Compound  Case  Functional  Remark  Result
porous carbon-doped oxide (SiCOH) with a methyl-to-silicon ratio of 2:3 (Si₂₇C₁₈O₄₅H₅₄ supercell)  reaction Si-CH3 + H2O → Si-OH + CH4 of one molecule with one Si-CH3 bond, after reaction at a single typical site (originally: bond length 1.84 Å, attacked Si with 3 O and 1 C neighbors, departing C with 3 H and 1 Si at 111°, 111° and 112° to the bond)  r²SCAN+rVV10  the glass is a bond-switching model  q_Bader(attacked Si) 3.26 e; Bader charge q of the O from the incoming molecule -1.44 e
hydrogenated amorphous SiCN with 39 atomic percent hydrogen (simulated as Si₃₆N₂₂C₂₈H₅₄)  reaction Si-N + NH3 → Si-NH2 + H-N of one molecule with one Si-N bond, at one 1.72 Å bond picked as typical, with the attacked Si bonded to 2 N and 2 C, and the leaving N to 3 Si at angles of 113° and 121° to the bond, in the product  r²SCAN+rVV10  the glass is a bond-switching model; other bonds change too; the attacked bond doesn't fully break  q_Bader(attacked Si) 2.94 e; q_Bader(leaving N) -1.94 e; Bader charge q of the N from the incoming molecule -1.60 e; net Bader charge on the transferring H 0.40 e
amorphous SiC:H dielectric whose H atomic fraction is 42% (represented by Si₄₀C₄₄H₆₀)  reaction Si-CH3 + NH3 → Si-NH2 + CH4 of one molecule with one Si-CH3 bond, at one 1.89 Å bond picked as typical, with the attacked Si bonded to 4 C, and the leaving C to 3 H and 1 Si at angles of 104°, 109° and 122° to the bond, in the product  r²SCAN+rVV10  the glass is a bond-switching model  q_Bader(attacked Si) 2.89 e; Bader charge q of the N from the incoming molecule -1.62 e
fluorinated silicate glass (SiOF) containing 7 at.% F (Si₃₆F₈O₆₈ cell)  reaction Si-O + H2O → Si-OH + H-O of one molecule with one Si-O bond, at one 1.62 Å bond picked for a low transition state, with the attacked Si bonded to 1 F and 3 O, and the leaving O to 2 Si at an angle of 135° to the bond, in the product  r²SCAN+rVV10  the glass is a bond-switching model  q_Bader(attacked Si) 3.27 e; q_Bader(leaving O) -1.46 e; Bader charge q of the O from the incoming molecule -1.48 e; net Bader charge on the transferring H 0.66 e